DFT results

With Stillinger-Weber (force field), we obtain for Zn3CdSe4 [P-43m] an energy relative to the composition-weighted average of ZnSe and CdSe in their F-43m forms of 9.016 meV/atom.
Calculations on ZnCd₃Se₄ [#215] with MS2 (remark: doubtful: it includes the strain energy of another functional's geometry) yield an energy relative to the composition-weighted average of ZnSe and CdSe in their F-43m forms of 8.958 meV/atom.